First-principles data

formula & space group & case & method & work function [eV] \\
\hline
(10-10)-oriented hexagonal Sc3NiAl5 surface & P-62m & 17.3 Å film & LDA & 3.88 \\
(110)-oriented monoclinic In5Sn6 surface & C2/m & 5.4 Å film & HISS & 4.33 \\